Computed values

At the r2SCAN level, TiO (Pm-3m) shows a modulus of rigidity of 65 GPa and a Young's modulus (Y) of 178 GPa. At the r2SCAN level, a (100)-oriented surface of tantalum niobium oxide (TaNb2O6) (P-421m, no. 113) shows a H adsorption energy (r2SCAN) of -0.41 eV. According to r2SCAN, CsRu8Si6As2 (P4/mmm, no. 123) has a ⟨γ⟩_Wulff of 0.72 J m-2, a percentage of total facet area from the dominant form in the equilibrium morphology of 68 %, a flatness of the crystal's equilibrium form of 4.42, an elongation of the Wulff shape of 1, a particle sphericity from the Wulff construction of 0.66 and a nanoparticle formation energy (size 5 nm) of -0.443 eV atom⁻¹. According to PBEsol, Bi2CuHf4S11Cl (P21/m, no. 11) has a computed minimum vertical gap between the valence and conduction bands of 0.40 eV. At the rev-vdW-DF2 level, Ge3As2Te6 (P63mc) shows a computed VBM–CBM gap of 0.00 eV. According to r2SCANh, OsW4Te11O48 (P-1, no. 2) has a computed VBM–CBM gap of 1.22 eV. According to r2SCAN, a (0001)-oriented surface of sodium yttrium selenide (NaY2Se3) (P63/mmc, no. 194) (same facet, different termination) has a specific surface energy of 0.58 J m-2. According to r2SCAN, intermetallic Ca3Au2Ga9 (Immm, no. 71) has a mean atomic volume of 19.1 Å^3/atom. At the r2SCAN+rVV10 level, La2SbS (R-3m, no. 166) shows a bulk modulus K of 69 GPa. According to r2SCAN+rVV10, K3Ba2TaO6 (C2/m) has a mean atomic volume of 17.6 Å^3/atom. According to r2SCAN, Eu6Cl3F11 (Pm, no. 6) has a mean atomic volume of 17.4 Å^3/atom. At the r2SCAN level, Y7AlTcSi7O28 (P1, no. 1) shows a bulk modulus K of 109 GPa.